Simulation summary

crystal	symmetry	case	experiment	theory	result
Pt8Ru8Sc15V	F-43m	nonmagnetic calculation	-	r²SCAN	ρ 9.65 g/cm3; atomization energy per atom 5.99 eV atom⁻¹; density of states at the Fermi level 0.451 per eV per atom
Ba6Cu6La3O25Ta3	Pmm2	-	-	r²SCAN	ρ 7.42 g/cm3; energy above the lowest-energy combination of other phases 11 meV atom⁻¹; atomization energy per atom 5.90 eV atom⁻¹; density of states at the Fermi level 0.06 per eV per atom
C12CuGe4Mo9Ti6Zn	P3	-	-	r²SCAN	ρ 7.27 g/cm3; energy above the lowest-energy combination of other phases 41 meV atom⁻¹; atomization energy per atom 6.24 eV atom⁻¹; density of states at the Fermi level 0.24 per eV per atom
Zr3Pt	P42/nbc	no spin	-	r²SCAN	ρ 9.21 g/cm3; atomization energy per atom 6.32 eV atom⁻¹; density of states at the Fermi level 0.928 per eV per atom
Hg3Mo4Nb4Pd	C2/m	-	-	r²SCAN	ρ 11.54 g/cm3; energy above the lowest-energy combination of other phases 159 meV atom⁻¹; atomization energy per atom 4.46 eV atom⁻¹; density of states at the Fermi level 0.68 per eV per atom
Au3MnPb2Sn2	P-3m1	-	-	r²SCAN	ρ 11.42 g/cm3; energy above the lowest-energy combination of other phases 96 meV atom⁻¹; atomization energy per atom 3.27 eV atom⁻¹; density of states at the Fermi level 0.34 per eV per atom
As2In4PSb	P-42m	-	-	r²SCAN	ρ 5.38 g/cm3; energy above the lowest-energy combination of other phases 30 meV atom⁻¹; atomization energy per atom 2.97 eV atom⁻¹
Ga2GeO5	P-6	-	Ga2GeO5 (Pnnm): density = 4.98 g/cm³	r²SCAN	ρ 4.58 g/cm3; energy above the lowest-energy combination of other phases 67 meV atom⁻¹; atomization energy per atom 4.89 eV atom⁻¹
AlO3Sc perovskite	-	-	density = 4.28 g/cm³ (perovskite)	r2SCAN+rVV10	ρ 4.32 g/cm3; energy above the lowest-energy combination of other phases 4 meV atom⁻¹; atomization energy per atom 6.94 eV atom⁻¹
LuMg2Ni	Cmcm	-	-	r²SCAN	ρ 5.66 g/cm3; energy above the lowest-energy combination of other phases -3 meV atom⁻¹; atomization energy per atom 3.35 eV atom⁻¹; density of states at the Fermi level 0.47 per eV per atom
MnGaAl2	I4/mmm	-	-	r²SCAN	ρ 5.07 g/cm3; energy above the lowest-energy combination of other phases 23 meV atom⁻¹; atomization energy per atom 3.49 eV atom⁻¹; density of states at the Fermi level 0.33 per eV per atom
Cs2Sc4O7	P-31m	-	-	r2SCAN+rVV10	ρ 4.70 g/cm3; energy above the lowest-energy combination of other phases 60 meV atom⁻¹; atomization energy per atom 6.24 eV atom⁻¹
Ba26NO26Y	P-3m1	-	-	r2SCAN0	ρ 6.05 g/cm3; energy above the lowest-energy combination of other phases 27 meV atom⁻¹
AlLiN4SiSn	Pc	-	-	r²SCAN	ρ 4.38 g/cm3; energy above the lowest-energy combination of other phases 2 meV atom⁻¹; atomization energy per atom 5.00 eV atom⁻¹
KNaP2	P212121	-	-	r²SCAN	ρ 2.04 g/cm3; energy above the lowest-energy combination of other phases 14 meV atom⁻¹; atomization energy per atom 2.70 eV atom⁻¹
Si3W	Cmcm	-	-	r²SCAN	ρ 7.87 g/cm3; energy above the lowest-energy combination of other phases 301 meV atom⁻¹; atomization energy per atom 5.43 eV atom⁻¹; density of states at the Fermi level 0.32 per eV per atom
CsRbSiTe3	P-1	-	-	r2SCAN+rVV10	ρ 4.17 g/cm3; energy above the lowest-energy combination of other phases 9 meV atom⁻¹; atomization energy per atom 3.14 eV atom⁻¹
Ba6Sb(BO3)3	I4/mcm	-	-	HSE06	ρ 5.29 g/cm3; energy above the lowest-energy combination of other phases 50 meV atom⁻¹
LaBO3	R-3c	-	LaBO3 (high-temperature monoclinic, P21/m): density = 5.06 g/cm³ (directly measured density)	r²SCAN	ρ 4.69 g/cm3; energy above the lowest-energy combination of other phases 67 meV atom⁻¹; atomization energy per atom 7.00 eV atom⁻¹
Gd3N11Si6	P4bm	-	-	r2SCAN+rVV10	ρ 5.53 g/cm3; energy above the lowest-energy combination of other phases -44 meV atom⁻¹; atomization energy per atom 6.30 eV atom⁻¹
Cs2CuAu2	Cmce	-	-	r2SCAN+rVV10	ρ 8.14 g/cm3; energy above the lowest-energy combination of other phases 156 meV atom⁻¹; atomization energy per atom 2.76 eV atom⁻¹; density of states at the Fermi level 0.36 per eV per atom
BaGaLiMgN4Si	I-4	-	-	r2SCAN+rVV10	ρ 4.88 g/cm3; energy above the lowest-energy combination of other phases 122 meV atom⁻¹; atomization energy per atom 4.60 eV atom⁻¹
Hf2NSb	P63/mmc	-	-	r²SCAN	ρ 12.16 g/cm3; energy above the lowest-energy combination of other phases 197 meV atom⁻¹; atomization energy per atom 6.09 eV atom⁻¹; density of states at the Fermi level 0.40 per eV per atom
Al6O	P3m1	-	-	r2SCAN+rVV10	ρ 2.96 g/cm3; energy above the lowest-energy combination of other phases 73 meV atom⁻¹; atomization energy per atom 4.35 eV atom⁻¹
Ge3Ni12Ta	P4/mmm	-	-	r²SCAN	ρ 10.14 g/cm3; energy above the lowest-energy combination of other phases 23 meV atom⁻¹; atomization energy per atom 4.96 eV atom⁻¹; density of states at the Fermi level 0.39 per eV per atom
Ag9Li2Te2	P-4m2	-	-	r²SCAN	ρ 7.63 g/cm3; atomization energy per atom 2.80 eV atom⁻¹; density of states at the Fermi level 0.275 per eV per atom
B2Co5FeLu2	P4/mbm	-	-	r²SCAN	ρ 10.24 g/cm3; atomization energy per atom 5.24 eV atom⁻¹; density of states at the Fermi level 0.193 per eV per atom
LiTaIrGa	F-43m	-	-	r2SCAN+rVV10	ρ 13.16 g/cm3; atomization energy per atom 5.79 eV atom⁻¹
As2PbW9	P4/mmm	-	-	r²SCAN	ρ 16.20 g/cm3; energy above the lowest-energy combination of other phases 87 meV atom⁻¹; density of states at the Fermi level 0.43 per eV per atom
NaLiGeWN4	I-4	-	-	r²SCAN	ρ 5.58 g/cm3; energy above the lowest-energy combination of other phases 156 meV atom⁻¹; atomization energy per atom 4.65 eV atom⁻¹
Ti4C3Cl	P63/mmc	-	-	r²SCAN	ρ 4.66 g/cm3; energy above the lowest-energy combination of other phases 114 meV atom⁻¹; atomization energy per atom 6.42 eV atom⁻¹; density of states at the Fermi level 0.42 per eV per atom
As2H7Si2	P-1	-	-	r²SCAN	ρ 1.97 g/cm3; energy above the lowest-energy combination of other phases 69 meV atom⁻¹; atomization energy per atom 2.83 eV atom⁻¹